Calculated properties

MgAgZnSn in F$\bar{4}$3m, cubic | DFT (PBEsol) | ΔE$_{f}$ 0.00 eV per atom